Calculated properties

zero-bias MIM junction of FE ZrO2(111) (Pca2_1) with Ru(0001) on both sides, 6 cation planes thick, hcp Ru strained to fit the film, abrupt single-domain model, polarization counted from cubic fluorite, with 1 O removed for each outermost cation at its top interface, polarized toward the top interface by RPBE on r²SCAN+rVV10 geometries (remark: not checked against measurements; includes any change in the interface's reconstruction) -> energy change from the stoichiometric interface (relative to O2 at 0 K, uncorrected) 3.48 eV per O removed